Calculated properties

orthorhombic Pt4MgYSi2 (Amm2, #38) was studied in DFT-r2SCAN, where its Y 4d PDOS per atom integrated over occupied states equals 2.3, its DOS-weighted average of E − E_F over occupied Y 4d states equals -3.15 eV, its Pt 5d PDOS per atom integrated over occupied states equals 9.0, its DOS-weighted average of E − E_F over occupied Pt 5d states equals -3.81 eV, its Si 3p PDOS per atom integrated over occupied states equals 2.9 and its DOS-weighted average of E − E_F over occupied Si 3p states equals -4.71 eV.
Within r2SCAN+rVV10, monoclinic UBa2Li3S6 (C2/m, #12) is found to have a Ba 5p PDOS per atom integrated over occupied states of 6.0, a barium 5p band centre (filled states only, valence band top at zero) of -12.37 eV, a U 6d PDOS per atom integrated over occupied states of 2.8, a U 5f PDOS per atom integrated over occupied states of 2.8, a uranium 5f band centre (filled states only, valence band top at zero) of -0.86 eV and a S 3p PDOS per atom integrated over occupied states of 5.0.
Within r2SCAN+rVV10, monoclinic ZnTlSbSe3 (P2_1/m, #11) is found to have a Tl 6s PDOS per atom integrated over occupied states of 1.9, a thallium 6s band centre (filled states only, valence band top at zero) of -4.71 eV, a Tl 6p PDOS per atom integrated over occupied states of 1.0, a Zn 3d PDOS per atom integrated over occupied states of 10, a zinc 3d band centre (filled states only, valence band top at zero) of -6.89 eV and a Sb 5s PDOS per atom integrated over occupied states of 1.9.
Within DFT-r2SCAN, monoclinic GaAgLa (C2/m, #12) is found to have a La 5d PDOS per atom integrated over occupied states of 2.1, a DOS-weighted average of E − E_F over occupied La 5d states of -2.04 eV, a La 4f PDOS per atom integrated over occupied states of 0.2, a DOS-weighted average of E − E_F over occupied La 4f states of -1.53 eV, an Ag 4d PDOS per atom integrated over occupied states of 9.7 and a DOS-weighted average of E − E_F over occupied Ag 4d states of -5.07 eV.
trigonal RhPtBaO6 (P312, #149) was studied in DFT-r2SCAN, where its Ba 5p PDOS per atom integrated over occupied states equals 5.9, its barium 5p band centre (filled states only, valence band top at zero) equals -11.18 eV, its Pt 5d PDOS per atom integrated over occupied states equals 7.3, its platinum 5d band centre (filled states only, valence band top at zero) equals -4.57 eV, its Rh 4d PDOS per atom integrated over occupied states equals 6.7 and its rhodium 4d band centre (filled states only, valence band top at zero) equals -4.32 eV.
Within DFT-r2SCAN, Ce(CN2)F (Cmcm) is found to have a Ce 5d PDOS per atom integrated over occupied states of 1.1, a cerium 5d band centre (filled states only, valence band top at zero) of -5.78 eV, a Ce 4f PDOS per atom integrated over occupied states of 1.2, a cerium 4f band centre (filled states only, valence band top at zero) of -0.27 eV, a C 2p PDOS per atom integrated over occupied states of 1.9 and a carbon 2p band centre (filled states only, valence band top at zero) of -6.76 eV.
orthorhombic Hg2AsCl (Pmma, #51) was studied in r2SCAN+rVV10, where its Cl 3p PDOS per atom integrated over occupied states equals 5.7 and its chlorine 3p band centre (filled states only, valence band top at zero) equals -2.18 eV.
Within DFT-r2SCAN, orthorhombic Ga4IrFeSc2 (Amm2, #38) is found to have a Ga 4s PDOS per atom integrated over occupied states of 1.1, a DOS-weighted average of E − E_F over occupied Ga 4s states of -6.99 eV, a Ga 4p PDOS per atom integrated over occupied states of 2.4 and a DOS-weighted average of E − E_F over occupied Ga 4p states of -3.31 eV.
Within DFT-r2SCAN, orthorhombic Zn3RhNi2 (Cmmm, #65) is found to have a Ni 3d PDOS per atom integrated over occupied states of 9.1, a DOS-weighted average of E − E_F over occupied Ni 3d states of -1.67 eV, a Rh 4d PDOS per atom integrated over occupied states of 8.8, a DOS-weighted average of E − E_F over occupied Rh 4d states of -2.41 eV, a Zn 3d PDOS per atom integrated over occupied states of 10 and a DOS-weighted average of E − E_F over occupied Zn 3d states of -7.25 eV.
orthorhombic U2La2S9 (Pmma, #51) was studied in DFT-r2SCAN, where its S 3p PDOS per atom integrated over occupied states equals 4.4 and its DOS-weighted average of E − E_F over occupied S 3p states equals -3.09 eV.
Within DFT-r2SCAN, rhombohedral AlLaO3 is found to have an O 2p PDOS per atom integrated over occupied states of 5.0 and an oxygen 2p band centre (filled states only, valence band top at zero) of -2.14 eV.
monoclinic La3NTeSe (P2_1/m, #11) was studied in r2SCAN+rVV10, where its La 5d PDOS per atom integrated over occupied states equals 1.8, its DOS-weighted average of E − E_F over occupied La 5d states equals -2.83 eV, its La 4f PDOS per atom integrated over occupied states equals 0.2, its DOS-weighted average of E − E_F over occupied La 4f states equals -2.53 eV, its N 2p PDOS per atom integrated over occupied states equals 3.8 and its DOS-weighted average of E − E_F over occupied N 2p states equals -2.84 eV.